{"compound": "AlAgAu₂Te₄", "space_group": "I4̄2m", "system": "neutral gold-on-tellurium antisite defect, 32-atom cell, from the pure elements", "method": "MS-B86bl", "remark": "doubtful: it includes the strain energy of another functional's geometry", "defect formation enthalpy ΔHf [eV]": 1.42}
{"compound": "Mo2SeTe3", "system": "neutral V_Te center (site 2 of 3) in a sheet, 36-atom simulation cell", "method": "DFT (PBEsol)", "remark": "doubtful", "work function Φ [eV]": 4.54}
{"compound": "Ti3MoAl2", "space_group": "P-3m1", "method": "DFT (PBEsol)", "elastic stiffness coefficient c33 [GPa]": 275.5, "elastic stiffness coefficient c44 [GPa]": 67.03, "Poisson's ratio from the Hill-averaged bulk and shear moduli": 0.294, "longitudinal wave velocity of the polycrystalline aggregate [km s⁻¹]": 6.794, "transverse acoustic velocity vT in polycrystalline form [km s⁻¹]": 3.671, "Debye temperature from elastic constants [K]": 487.9}
{"compound": "In2Bi2Sb2Te9", "space_group": "#12", "system": "freestanding sheet, N = 2 layers", "method": "rVV10", "electron affinity χ [eV]": 5.05}
{"compound": "Hf3S2SeTe3", "space_group": "#157", "method": "rVV10", "softest optical mode frequency at q = 0 (negative if unstable) [cm-1]": 59.13}
{"compound": "Mg3Y2Au4", "system": "(10-10) film, about 8 Å thick (on the ordered crystal's own axes), with Pd for the outermost Au", "method": "hybrid DFT (HSE06)", "work function Φ [eV]": 3.16}
{"compound": "Ga2ZnS4", "space_group": "#111", "system": "P_S center, substituted fraction x = 1/16", "method": "DFT (LDA)", "total spin moment ms of the cell [μ_B]": 1, "maximum local spin moment [μ_B]": 0.666}
{"compound": "NiCu6W", "space_group": "#123", "method": "DFT (PBEsol)", "remark": "doubtful", "electronic density of states near the Fermi level (within about 0.4 eV) [states/eV per atom]": 0.961}
{"compound": "(010) NbSi2C3 surface", "space_group": "#44", "system": "9.7 Å thick layer", "method": "DFT (PBEsol)", "work function Φ [eV]": 5.42}
{"compound": "CuBC4N4", "space_group": "#215", "method": "PBEsol+DMFT", "largest paramagnetic-state d-shell local moment at long times [μ_B]": 0.003, "largest equal-time local magnetic moment of any d shell [μ_B]": 0.350}
{"compound": "A15 AuTi3", "method": "DFT (PBEsol)", "electronic density of states near the Fermi level (within about 0.4 eV) [states/eV per atom]": 1.068}
{"compound": "(100) Ruddlesden–Popper TiPrNaO4 surface", "system": "7.4 Å thick layer", "method": "DFT (PBEsol)", "calculated energy gap [eV]": 0.00}
{"compound": "(11-20) Cd3Mg2SSe4 surface", "space_group": "#160", "system": "6.3 Å thick layer", "method": "DFT (r2SCAN)", "electron affinity χ [eV]": 3.65}
{"compound": "(100) GeSiCSn surface", "space_group": "#25", "system": "9.0 Å thick layer", "method": "DFT (r2SCAN)", "electronic density of states near the Fermi level (within about 0.2 eV) [states/eV per atom]": 0.164}
{"compound": "AlMn", "space_group": "#221", "expt.": "AlMn (τ, P4/mmm): ordered moment = 1.94 μB (for Mn)", "method": "DFT (LDA)", "electronic density of states near the Fermi level (within about 0.4 eV) [states/eV per atom]": 0.991, "spin polarization P close to the Fermi level [%]": -74.66, "maximum local spin moment [μ_B]": 1.746}
{"compound": "CrRh4Ga3", "space_group": "R-3m", "method": "DFT (r2SCAN)", "electronic density of states near the Fermi level (within about 0.4 eV) [states/eV per atom]": 0.426, "spin polarization P close to the Fermi level [%]": 57.42, "maximum local spin moment [μ_B]": 3.180}